PBEsol predicts that trigonal AlO₈TlW₂ (No. 164) has a refractive index at 193 nm of 2.328, a long-wavelength refractive index (mean over directions) of 1.818 and a birefringence (extraordinary less ordinary index) of -0.044.

SOGGA gives rhombohedral ordered SrSi₀.₅Ge₀.₅H₆ (No. 166) a volume of 9.6 Å³/atom.